Simulation summary

r²SCAN run on AlCu4Y (space group F-43m) finished: formation energy from the elements = -0.30 eV per atom
HSE06 run on As2AuBa2In (space group P-6m2) finished: formation energy from the elements = -0.82 eV per atom
r2SCAN+D3(BJ)-ATM+SOC run on TaNb3Pd4 (space group I4/mmm) finished: formation energy from the elements = -0.30 eV per atom
r²SCAN run on AgBF4 (space group Cmcm) finished: formation energy from the elements = -2.51 eV per atom
rev-vdW-DF2 run on Ag2HfTe4Zn (space group I-4) (remark: doubtful: it includes the strain energy of another functional's geometry) finished: formation energy from the elements = -0.27 eV per atom
PBEsol run on ordered In0.5Al0.5Sb0.125As0.875 (space group R3m) finished: formation energy from the elements = -0.25 eV per atom
optB86b-vdW run on C2Ca3SeSi (space group Cmmm) finished: formation energy from the elements = -0.26 eV per atom
PBEsol run on ordered Hg0.75Zn0.25Se (space group R3m) finished: formation energy from the elements = -0.30 eV per atom
LDA run on ordered Ba0.5Sr0.5Cu2O3 (space group C2/m) finished: formation energy from the elements = -1.58 eV per atom
MACE-MPA-0+D3(BJ) (machine-learned potential) run on Au2Rb2S4Th (space group C2/m) finished: formation energy from the elements = -1.17 eV per atom
PBEsol run on BaY3 (space group P4/mmm) finished: formation energy from the elements = 0.14 eV per atom
MACE-MPA-0 (machine-learned potential) run on GeSe3Sn2 (space group P3m1) (remark: doubtful) finished: formation energy from the elements = -0.36 eV per atom
PBEsol run on AlHfPtRh (space group I-4m2) finished: formation energy from the elements = -1.01 eV per atom
optB86b-vdW run on ordered SiSbTe2.5Se0.5 (space group P1) finished: formation energy from the elements = -0.14 eV per atom
r²SCAN run on L11 PtCu (space group R-3m) finished: formation energy from the elements = -0.18 eV per atom
PBEsol run on Cu6As2O6SeS (space group R3) finished: formation energy from the elements = -0.33 eV per atom
HSE06 run on LuRh2PtB (space group P4/mmm) (remark: doubtful: it includes the strain energy of another functional's geometry) finished: formation energy from the elements = -1.07 eV per atom
AM05 run on C3Hf2Mo2 (space group I4/mmm) (remark: doubtful: it includes the strain energy of another functional's geometry) finished: formation energy from the elements = -0.50 eV per atom
PBEsol+D3 run on N2SiZn (space group R3m) (remark: doubtful: it includes the strain energy of another functional's geometry) finished: formation energy from the elements = -0.65 eV per atom
TM run on B4NP2As (space group Pmm2) finished: formation energy from the elements = -0.14 eV per atom
WC run on CuNbO3 (space group R-3) (remark: doubtful: it includes the strain energy of another functional's geometry) finished: formation energy from the elements = -1.92 eV per atom
PBEsol run on In2Al2NAs3 (space group P3m1) finished: formation energy from the elements = -0.14 eV per atom
rVV10 run on Ge2N4Zr (space group R3m) (remark: doubtful: it includes the strain energy of another functional's geometry) finished: formation energy from the elements = -0.30 eV per atom
PBEsol run on AgLaMo2O8 (space group I-4) finished: formation energy from the elements = -2.18 eV per atom